Computed values

- wurtzite Al0.67Sc0.33N with substitutional Zn on 6.25% of cations, charge-compensated by N vacancies on 2.08% of the N sublattice, stress-free, one quasi-random Al29Sc16Zn3N47 cell, uniform polarization reversal through the layered hexagonal structure: GGA-PBEsol half the switched polarization along c 104.4 μC/cm²
- wurtzite ZnO alloyed with Mg at 16.7% of the cation sites, (0001) film at -2% biaxial strain, one quasi-random Zn40Mg8O48 cell, uniform polarization reversal through the layered hexagonal structure: LDA half the switched polarization along c 95.8 μC/cm²
- wurtzite AlN with Sc on 8.33% of the cation sites, stress-free, one quasi-random Al44Sc4N48 cell, uniform polarization reversal through the layered hexagonal structure: GGA-PBEsol half the switched polarization along c 128.2 μC/cm²
- wurtzite AlN alloyed with B at 16.7% of the cation sites, (0001) film at -3% biaxial strain, one quasi-random Al40B8N48 cell, uniform polarization reversal through the layered hexagonal structure: LDA half the switched polarization along c 159.8 μC/cm²
- wurtzite Ga0.75Sc0.25N alloyed with Y at 2.08% of the cation sites, stress-free, one quasi-random Ga35Sc12YN48 cell, uniform polarization reversal through the layered hexagonal structure: GGA-PBEsol half the switched polarization along c 119.9 μC/cm²
- wurtzite GaN alloyed with Gd at 33.3% of the cation sites, stress-free, one quasi-random Ga32Gd16N48 cell, uniform polarization reversal through the layered hexagonal structure: LDA half the switched polarization along c 109.3 μC/cm²
- wurtzite GaN with O on 6.25% of the anion sites and compensating vacancies on 2.08% of the cation sites, stress-free, Ga47N45O3 cell, uniform polarization reversal through the layered hexagonal structure: r2SCAN+rVV10 half the switched polarization along c 130.0 μC/cm², mean anion shift relative to the cation sublattice 1.270 angstrom, effective anion charge averaged over the switching path -2.89 e
- wurtzite Al0.67Sc0.33N alloyed with Ga at 25% of the cation sites, stress-free, one quasi-random Al20Sc16Ga12N48 cell, uniform polarization reversal through the layered hexagonal structure: r²SCAN half the switched polarization along c 114.3 μC/cm²
- layer-ordered wurtzite AlN with B on 8.33% of cation sites, all in every second (0001) cation layer, stress-free, Al44B4N48 cell, uniform polarization reversal through the layered hexagonal structure: GGA-PBEsol half the switched polarization along c 138.0 μC/cm²
- wurtzite Al0.75Sc0.25N with B on 8.33% of the cation sites, (0001) film at -3% biaxial strain, one quasi-random Al32Sc12B4N48 cell, uniform polarization reversal through the layered hexagonal structure: r²SCAN half the switched polarization along c 136.9 μC/cm²
- wurtzite GaN with Y on 8.33% of the cation sites, (0001) film at +2% biaxial strain, one quasi-random Ga44Y4N48 cell, uniform polarization reversal through the layered hexagonal structure: LDA half the switched polarization along c 121.0 μC/cm²
- wurtzite ZnO alloyed with Mg at 50% of the cation sites, (0001) film at 0% biaxial strain, one quasi-random Zn24Mg24O48 cell, uniform polarization reversal through the layered hexagonal structure: r2SCAN+rVV10 half the switched polarization along c 80.6 μC/cm², mean anion shift relative to the cation sublattice 1.177 angstrom, effective anion charge averaged over the switching path -2.00 e
- HfO2 in space group Pca2₁ (No. 29), (001) film at -2% biaxial strain, uniform polarization reversal with oxygen crossing the cation planes, through Pbcm: LDA (remark: not checked against measurements) half the switched polarization along c 67.1 μC/cm²
- wurtzite Al0.67Sc0.33N with Mg on 8.33% of the cation sites and O on 8.33% of the anion sites, stress-free, one quasi-random Al28Sc16Mg4N44O4 cell, uniform polarization reversal through the layered hexagonal structure: GGA-PBEsol half the switched polarization along c 97.2 μC/cm²
- wurtzite Al0.83Sc0.17N alloyed with Gd at 16.7% of the cation sites, stress-free, one quasi-random Al32Sc8Gd8N48 cell, uniform polarization reversal through the layered hexagonal structure: r²SCAN half the switched polarization along c 109.0 μC/cm²
- wurtzite GaN alloyed with B at 8.33% of the cation sites, (0001) film at -2% biaxial strain, one quasi-random Ga44B4N48 cell, uniform polarization reversal through the layered hexagonal structure: GGA-PBEsol half the switched polarization along c 146.1 μC/cm²
- wurtzite Al0.67Sc0.33N alloyed with B at 16.7% of the cation sites, stress-free, one quasi-random Al24Sc16B8N48 cell, uniform polarization reversal through the layered hexagonal structure: GGA-PBEsol half the switched polarization along c 99.9 μC/cm²
- wurtzite GaN alloyed with B at 20.8% of the cation sites, stress-free, one quasi-random Ga38B10N48 cell, uniform polarization reversal through the layered hexagonal structure: LDA half the switched polarization along c 147.6 μC/cm²
- wurtzite GaN alloyed with Sc at 33.3% of the cation sites, (0001) film at +1% biaxial strain, one quasi-random Ga32Sc16N48 cell, uniform polarization reversal through the layered hexagonal structure: r²SCAN half the switched polarization along c 111.5 μC/cm²
- wurtzite GaN alloyed with Gd at 8.33% of the cation sites, (0001) film at -1% biaxial strain, one quasi-random Ga44Gd4N48 cell, uniform polarization reversal through the layered hexagonal structure: GGA-PBEsol half the switched polarization along c 131.2 μC/cm²
- wurtzite Al0.75Sc0.25N alloyed with Y at 8.33% of the cation sites, (0001) film at -1% biaxial strain, one quasi-random Al32Sc12Y4N48 cell, uniform polarization reversal through the layered hexagonal structure: LDA half the switched polarization along c 114.7 μC/cm²
- wurtzite Al0.67Sc0.33N with substitutional Zn on 18.8% of cations, charge-compensated by N vacancies on 6.25% of the N sublattice, stress-free, one quasi-random Al23Sc16Zn9N45 cell, uniform polarization reversal through the layered hexagonal structure: r2SCAN+rVV10 half the switched polarization along c 80.3 μC/cm², mean anion shift relative to the cation sublattice 0.841 angstrom, effective anion charge averaged over the switching path -3.04 e
- wurtzite AlN co-doped with Zn on 2.08% of cation sites and O on 2.08% of anion sites, stress-free, one quasi-random Al47ZnN47O cell, uniform polarization reversal through the layered hexagonal structure: GGA-PBEsol half the switched polarization along c 133.0 μC/cm²
- wurtzite ZnO alloyed with Mg at 33.3% of the cation sites, (0001) film at -1% biaxial strain, one quasi-random Zn32Mg16O48 cell, uniform polarization reversal through the layered hexagonal structure: LDA half the switched polarization along c 89.4 μC/cm²
- polar orthorhombic (Pca21) Hf0.75Zr0.25O2, stress-free, one quasi-random Hf24Zr8O64 cell, uniform polarization reversal with the polar and spacer layers swapping roles: r2SCAN+rVV10 (remark: not checked against measurements) half the switched polarization along c 53.8 μC/cm²
- wurtzite GaN with Y on 33.3% of the cation sites, (0001) film at +1% biaxial strain, one quasi-random Ga32Y16N48 cell, uniform polarization reversal through the layered hexagonal structure: r²SCAN half the switched polarization along c 100.8 μC/cm²
- wurtzite AlN alloyed with Sc at 8.33% of the cation sites, (0001) film at +3% biaxial strain, one quasi-random Al44Sc4N48 cell, uniform polarization reversal through the layered hexagonal structure: r2SCAN+rVV10 half the switched polarization along c 113.8 μC/cm², mean anion shift relative to the cation sublattice 1.024 angstrom, effective anion charge averaged over the switching path -3.06 e
- wurtzite Al0.67Sc0.33N alloyed with Y at 4.17% of the cation sites, stress-free, one quasi-random Al30Sc16Y2N48 cell, uniform polarization reversal through the layered hexagonal structure: r2SCAN+rVV10 half the switched polarization along c 105.7 μC/cm², mean anion shift relative to the cation sublattice 1.025 angstrom, effective anion charge averaged over the switching path -3.03 e
- wurtzite GaN alloyed with B at 2.08% of the cation sites, stress-free, one quasi-random Ga47BN48 cell, uniform polarization reversal through the layered hexagonal structure: GGA-PBEsol half the switched polarization along c 134.9 μC/cm²
- layer-ordered wurtzite AlN with B on 25% of cation sites, all in every second (0001) cation layer, stress-free, Al36B12N48 cell, uniform polarization reversal through the layered hexagonal structure: LDA half the switched polarization along c 152.1 μC/cm²
- wurtzite AlN alloyed with Y at 16.7% of the cation sites, (0001) film at +3% biaxial strain, one quasi-random Al40Y8N48 cell, uniform polarization reversal through the layered hexagonal structure: r2SCAN+rVV10 half the switched polarization along c 104.6 μC/cm², mean anion shift relative to the cation sublattice 1.007 angstrom, effective anion charge averaged over the switching path -3.06 e
- wurtzite AlN alloyed with Ga at 50% of the cation sites, stress-free, one quasi-random Al24Ga24N48 cell, uniform polarization reversal through the layered hexagonal structure: r²SCAN half the switched polarization along c 135.0 μC/cm²